Simulation summary

With PBEsol ΔSCF on r²SCAN+rVV10 geometries, we obtain for a C atom (bonded to N and 2 C; C-N 1.35 Å, C-C 1.40 to 1.41 Å) of intact adsorbed benzotriazole on bare anatase-phase TiO2 (101) substrate (coverage 0.86 per nm²) (remark: not checked against measurements) a core-level C 1s binding-energy shift (relative to C bonded to N and 2 C in gaseous benzotriazole, 1.36, 1.39 and 1.41 Å from its heavy neighbours) of -0.37 eV.
With PBEsol ΔSCF on r²SCAN+rVV10 geometries, we obtain for a C atom (in C2H5; bonded to 2 H and C, and to Hf of the surface) of the adsorbed product of the step GaEt3 → GaEt2* + Et* on clean monoclinic HfO2(-111) slab (coverage 0.76 per nm²) (remark: not checked against measurements; the product may have lower forms) a C 1s XPS chemical shift vs. C bonded to 3 H and one C in gaseous TEGa of -2.68 eV.
With r²SCAN ΔSCF on r²SCAN+rVV10 geometries, we obtain for a C atom (in CH3; bonded to 3 H, and to 3 Co of the surface) of the adsorbed product of the step OMe* → O* + CH3* (earlier: OMe is adsorbed alone) on clean Co(0001) (coverage 1.19 per nm²) (remark: not checked against measurements; the product may have lower forms) a core-level C 1s binding-energy shift (relative to C bonded to 3 H and O in gaseous MeOH, after adding the adsorbate-free surface's work function) of -3.94 eV, an initial-state part of the C 1s shift (relative to C bonded to 3 H and O in gaseous MeOH, after adding the adsorbate-free surface's work function) of 0.13 eV and a final-state (screening) part of the C 1s shift (relative to C bonded to 3 H and O in gaseous MeOH, after adding the adsorbate-free surface's work function) of -4.07 eV.
Calculations on a C atom (in C6H16NSi; bonded to 3 H and C; C-C 1.53 Å) of reacted SiH3(NiPr2) (split into C6H16NSi (on Ga and N) and H (on Ga)) on bare GaN(10-10) (coverage 1.01 per nm²) with PBEsol ΔSCF on r²SCAN+rVV10 geometries (remark: not checked against measurements; other products may be lower) yield a C 1s core-level shift (CLS) from the line of C with bonds to 3 H and to C in gas-phase SiH3(NiPr2) of -0.57 eV.
Calculations on a C atom (in C12H31GaN3; bonded to 2 H, N and C; C-N 1.49 Å, C-C 1.51 Å; one of 2 alike) of reacted Ga(NEt2)3 (turned into C12H31GaN3 (with H from the slab, on O)) on (101) surface of α-cristobalite SiO2 with a single-silanol density of 4.9 nm⁻² (coverage 0.61 per nm²) with PBEsol ΔSCF on r²SCAN+rVV10 geometries (remark: not checked against measurements; other products may be lower) yield a core-level C 1s binding-energy shift (relative to C bonded to 2 H, N and C in gaseous Ga(NEt2)3) of 0.81 eV.
Calculations on a C atom (bonded to 3 H and Si; C-Si 1.87 Å) of intact adsorbed SiMe3(NMe2) on clean silicon (111) surface with its 2×2 adatom–rest-atom reconstruction (coverage 0.65 per nm²) with HSE06 ΔSCF on r²SCAN+rVV10 geometries (remark: not checked against measurements; the real surface's full reconstruction is left out) yield a core-level C 1s binding-energy shift (relative to C bonded to 3 H and Si in gaseous SiMe3(NMe2), 1.88 Å from its heavy neighbour) of 0.93 eV.
With RPBE ΔSCF on r²SCAN+rVV10 geometries, we obtain for a C atom (bonded to H, 2 C and Mo, and to Ru of the surface; C-C 1.43 Å, C-Mo 2.38 Å, C-surface Ru 2.49 Å) of intact adsorbed Mo(C6H6)2 on clean Ru(0001) (coverage 0.99 per nm²) (remark: not checked against measurements; partly dissociated, with a bond stretched by over 18%; at best metastable, as a reacted form is lower) a core-level C 1s binding-energy shift (relative to C bonded to H, 2 C and Mo in gaseous Mo(C6H6)2, after adding the adsorbate-free surface's work function) of -0.42 eV.
With PBEsol ΔSCF on r²SCAN+rVV10 geometries, we obtain for a C atom (in a molecule with no bond to the surface; bonded to 3 H and C) of intact adsorbed Pt(MeCp)Me3 on (0001)-oriented α-Al2O3 with its surface hydroxylated to 15.3 bridging OH per nm² (coverage 0.73 per nm²) (remark: not checked against measurements) a core-level C 1s binding-energy shift (relative to C bonded to 3 H and C in gaseous Pt(MeCp)Me3) of -1.05 eV.
Calculations on a C atom (bonded to H, O and C, and to N of the surface) of intact adsorbed butanal on amorphous Si2N2O with 1.7 NH2, 3.4 OH and 3.4 NH per nm² (coverage 0.85 per nm²) with HSE06 ΔSCF on r²SCAN+rVV10 geometries (remark: not checked against measurements; one small patch, and a learned potential made the glass; the surface is metastable, as it has a lower form) yield a core-level C 1s binding-energy shift (relative to C bonded to H, O and C in gaseous butanal) of -1.22 eV.
Calculations on a C atom (in C5H5; bonded to H and 2 C, and to Si of the surface) of reacted MgCp2 (split into C5H5Mg (on N and Si) and C5H5 (on Si)) on pristine (0001) facet of β-phase Si3N4 (coverage 0.67 per nm²) with HSE06 ΔSCF on r²SCAN+rVV10 geometries (remark: not checked against measurements; the surface is metastable, as it has a lower form; other products may be lower) yield a C 1s core-level shift with respect to C bound to H, 2 C and Mg in gas-phase magnesocene of -0.45 eV.
With RPBE ΔSCF on r²SCAN+rVV10 geometries, we obtain for a C atom (bonded to H and 2 C; one of 3 alike) of intact adsorbed pyridine on (2×2)-O_fcc/Ir(111) at θ_O = 0.25 (coverage 0.98 per nm²) (remark: not checked against measurements; at best metastable, as a reacted form is lower) a core-level C 1s binding-energy shift (relative to C bonded to H and 2 C in gaseous pyridine, a mean over 3 such atoms, after adding the adsorbate-free surface's work function) of -0.61 eV.
With PBEsol ΔSCF on r²SCAN geometries, we obtain for the Ga-C pair (Ga_Si–C_i) in 4H-SiC (4H polytype, charge -1, on the Si site with 4 C at 1.88 to 1.89 Å and the C site with 4 Si at 1.88 to 1.90 Å, atom: C with 1 C at 1.35 Å, 2 Si at 1.78 to 1.87 Å and 1 Ga at 2.14 Å, part of the defect) (remark: such values missed their lab check) a C 1s BE shift referenced to the mean over C sites in the pristine host of -0.52 eV.
With r²SCAN ΔSCF on r²SCAN+rVV10 geometries, we obtain for a C atom (in C5H4; bonded to 2 C, and to 2 Cu of the surface) of the adsorbed product of the step C5H5* → C5H4* + H* (earlier: Cp is adsorbed alone) on clean Cu(111) (coverage 1.14 per nm²) (remark: not checked against measurements; the product may have lower forms) a core-level C 1s binding-energy shift (relative to C bonded to H and 2 C in gaseous CpH, C-C 1.35 to 1.46 Å, after adding the adsorbate-free surface's work function) of -2.39 eV, an initial-state part of the C 1s shift (relative to C bonded to H and 2 C in gaseous CpH, C-C 1.35 to 1.46 Å, after adding the adsorbate-free surface's work function) of 1.19 eV and a final-state (screening) part of the C 1s shift (relative to C bonded to H and 2 C in gaseous CpH, C-C 1.35 to 1.46 Å, after adding the adsorbate-free surface's work function) of -3.58 eV.
Calculations on a C atom (bonded to 1 H at 1.10 Å and 3 Si at 1.92 to 1.97 Å; bonded to the added H; 3.8 Å into the 4H-SiC from the interface at the Si face (0001) of 4H-SiC) at interstitial H (charge +1; 4.5 Å into the 4H-SiC from the interface at the Si face (0001) of 4H-SiC) in a stack of SiO2 on the polar faces of 4H-SiC (model 3) with HSE06 ΔSCF (remark: atoms' shifts narrowly missed their lab check; one small model of the interface) yield a C 1s binding energy shift with respect to the same atom without the defect of 1.71 eV.
Calculations on a C atom (in C3H11AlN; bonded to 3 H and N; one of 3 alike) of reacted AlH3(NMe3) (split into C3H11AlN (on Mo) and H (on Mo)) on clean Mo(110) (coverage 0.89 per nm²) with PBEsol ΔSCF on r²SCAN+rVV10 geometries (remark: not checked against measurements; other products may be lower; the hole is probably overscreened in this small cell; a charge-transfer final state, so the main line may lie higher) yield a core-level C 1s binding-energy shift (relative to C bonded to 3 H and N in gaseous AlH3(NMe3), after adding the adsorbate-free surface's work function) of 0.01 eV.
Calculations on a C atom (bonded to H and 2 O) of intact adsorbed HCOOH on p(2×2) asymmetric-dimer phase of clean Si0.5Ge0.5(100) (coverage 0.82 per nm²) with r²SCAN ΔSCF on r²SCAN+rVV10 geometries (remark: not checked against measurements; one random arrangement of the alloy; less sure, as electrons probably drifted into a level that the hole pulls down) yield a C 1s core-electron binding energy shift (ΔCEBE) from C attached to H and 2 O in gaseous HCOOH of -2.51 eV and a screening-induced part of the C 1s core-level shift relative to the C bonded to H and 2 O in free HCOOH molecules of -4.81 eV.
Calculations on a C atom (bonded to 5 Ti at 2.02 to 2.09 Å and 1 Al at 2.07 Å; bonded to the added Al; 2.1 Å into the electrode from the electrode's outer plane) at Al on Ti's site (in the electrode's outer plane) in a stack of monoclinic HfO2(001) slab confined between the (001) faces of two Ti3AlC electrodes with LAK ΔSCF on r²SCAN geometries (remark: atoms' shifts narrowly missed their lab check; one small model of the interface; the stack's own moments are left out) yield a C 1s binding energy shift with respect to the same atom without the defect of 0.07 eV.
Calculations on a C atom (in C2H6N; bonded to 3 H and N; one of 2 alike) of the adsorbed product of the step ZrCp(NMe2)3 → Zr(C5H5)(NMe2)2* + NMe2* on bare Ge(100) in the p(2×2) buckled-dimer reconstruction (coverage 0.78 per nm²) with HSE06 ΔSCF on r²SCAN+rVV10 geometries (remark: not checked against measurements; the product may have lower forms) yield a C 1s core-level shift relative to C bonded to 3 H and N in gas-phase ZrCp(NMe2)3 of -0.91 eV.
Calculations on a C atom (bonded to 3 H and C) of intact adsorbed EtCOOH on uncovered, distorted (100) face of TaN in its cubic phase (coverage 0.65 per nm²) with PBEsol ΔSCF on r²SCAN+rVV10 geometries (remark: not checked against measurements; the thin slab distorts; the surface is metastable, as it has a lower form; the slab is probably too thin, so it may be 0.4 eV off; at best metastable, as a reacted form is lower) yield a ΔBE (C 1s, adsorbate-free surface WF added) vs. C bonded to 3 H and C in EtCOOH gas of -1.76 eV.
Calculations on a C atom (in C3H7O; bonded to 3 H and C; one of 2 alike) of reacted iPrOH (split into C3H7O (on Zn) and H (on O)) on hydroxyl-terminated wurtzite ZnO(0001) with bridging OH at a surface density of 5.6 nm⁻² (coverage 0.92 per nm²) with r²SCAN ΔSCF on r²SCAN+rVV10 geometries (remark: not checked against measurements; the slab has an unscreened polarization field; other products may be lower) yield a C 1s BE shift relative to C bonded to 3 H and C in isolated gas-phase IPA, 2-atom average of -2.47 eV, an initial-state part of the C 1s shift (relative to C bonded to 3 H and C in gaseous iPrOH, a mean over 2 such atoms) of -0.98 eV and a final-state (screening) part of the C 1s shift (relative to C bonded to 3 H and C in gaseous iPrOH, a mean over 2 such atoms) of -1.49 eV.
Calculations on a C atom (in C10H24N3W; bonded to 3 H and C; one of 6 alike) of reacted W(NtBu)2(NMe2)2 (split into C10H24N3W (on Al and N) and C2H6N (on Al)) on clean AlN(10-10) surface (coverage 0.59 per nm²) with HSE06 ΔSCF on r²SCAN+rVV10 geometries (remark: not checked against measurements; other products may be lower) yield a core-level C 1s binding-energy shift (relative to C bonded to 3 H and C in gaseous W(NtBu)2(NMe2)2) of 0.11 eV.
With HSE06 ΔSCF on r²SCAN+rVV10 geometries, we obtain for a C atom (in C12H29N3Ta; bonded to 2 H, N and C; one of 4 alike) of reacted Ta(NtBu)(NEt2)3 (split into C12H29N3Ta (on O and Zr) and C4H10N (on Zr)) on clean monoclinic ZrO2(-111) slab (coverage 0.56 per nm²) (remark: not checked against measurements; other products may be lower) a core-level C 1s binding-energy shift (relative to C bonded to 2 H, N and C in gaseous Ta(NtBu)(NEt2)3, a mean over 6 such atoms) of 0.37 eV.
Calculations on a C atom (bonded to 2 H, C and Si) of intact adsorbed Si(nPr)(OMe)3 on bare TiN(100) (coverage 0.56 per nm²) with PBEsol ΔSCF on r²SCAN+rVV10 geometries (remark: not checked against measurements; the hole is probably overscreened in this small cell) yield a core-level C 1s binding-energy shift (relative to C bonded to 2 H, C and Si in gaseous Si(nPr)(OMe)3, after adding the adsorbate-free surface's work function) of -1.65 eV.
With RPBE ΔSCF on r²SCAN+rVV10 geometries, we obtain for a C atom (bonded to 3 F and C) of intact adsorbed CF3COOH on bare W(110) (coverage 0.88 per nm²) (remark: not checked against measurements) a C 1s CLS (reference: C bonded to 3 F and C in CF3COOH gas, adsorbate-free surface WF added) of -2.56 eV.
With r²SCAN ΔSCF on r²SCAN+rVV10 geometries, we obtain for a C atom (in CH3; bonded to 3 H, and to In of the surface) of the adsorbed product of the step AlMe3 → AlMe2* + Me* on clean InAs(110) surface (coverage 0.64 per nm²) (remark: not checked against measurements; the product may have lower forms) a C 1s photoelectron binding-energy shift ΔEb, taking C bonded to 3 H and Al in gaseous (CH3)3Al as zero of -1.75 eV, an initial-state term of the carbon 1s core-level shift (CLS), taking carbon bonded to 3 H and Al in an isolated Al(CH₃)₃ molecule as zero of 0.66 eV and a final-state relaxation contribution to the C 1s BE shift with respect to the C atom bonded to 3 H and Al in the gas-phase trimethylaluminium molecule of -2.41 eV.
With PBEsol ΔSCF on r²SCAN+rVV10 geometries, we obtain for a C atom (in C2H6ClSi; bonded to 3 H and Si; one of 2 alike) of reacted SiMe2Cl2 (split into C2H6ClSi (on Si and Ti) and Cl (on Ti)) on pristine (001) facet of C54-type TiSi2 (coverage 0.64 per nm²) (remark: not checked against measurements; the thin slab distorts; the surface is metastable, as it has a lower form; other products may be lower) a core-level C 1s binding-energy shift (relative to C bonded to 3 H and Si in gaseous SiMe2Cl2, after adding the adsorbate-free surface's work function) of -2.10 eV.
Calculations on a C atom (in C6H18HfN3; bonded to 3 H and N; one of 6 alike) of the adsorbed product of the step Hf(NMe2)4 → Hf(NMe2)3* + NMe2* on clean GaAs(110) surface (coverage 0.74 per nm²) with PBEsol ΔSCF on r²SCAN+rVV10 geometries (remark: not checked against measurements; the product may have lower forms) yield a C 1s CLS referenced to C bonded to 3 H and N in free Hf(NMe2)4, average of 8 like atoms of -0.34 eV.
Calculations on a C atom (in CH3; bonded to 3 H, and to Ag of the surface) of the adsorbed product of the step AlMe3 → AlMe2* + Me* on clean Ag(111) (coverage 0.87 per nm²) with PBEsol ΔSCF on r²SCAN+rVV10 geometries (remark: not checked against measurements; the product may have lower forms) yield a ΔBE(C 1s) vs. C bonded to 3 H and Al in AlMe3(g) (adsorbate-free surface work function added) of -2.25 eV.
Calculations on a C atom (in C2H5N; bonded to 2 H and N, and to 2 Ta of the surface) of reacted SiMe2(NMe2)2 (split into C4H12NSi (on Ta), C2H5N (on Ta) and H (on Ta)) on clean Ta(110) (coverage 0.81 per nm²) with RPBE ΔSCF on r²SCAN+rVV10 geometries (remark: not checked against measurements; other products may be lower) yield a vacuum-referenced C 1s binding-energy shift (work function of the adsorbate-free surface added) vs. gas-phase SiMe2(NMe2)2 (C bonded to 3 H and N) of -1.45 eV.